Compound & Symmetry & Method & Cohesive energy by diffusion Monte Carlo [eV per atom] & lab value \\
\hline
Rb2SF6 & Pc & diffusion Monte Carlo on cohesion (with LDA's fixed nodes) & 3.19 & - \\
vacancy-ordered double perovskite cesium hexabromotellurate & - & diffusion Monte Carlo on cohesion (with LDA's fixed nodes) & 2.57 & - \\
m-zirconium oxide & - & diffusion Monte Carlo on cohesion (with LDA's fixed nodes) & 7.71 & cohesive energy 7.63 eV per atom (monoclinic, atomization enthalpy at 298 K, thermochemical cycle) \\
cubic K2NaScCl6 & Fm-3m & diffusion Monte Carlo on cohesion (with LDA's fixed nodes) & 3.83 & - \\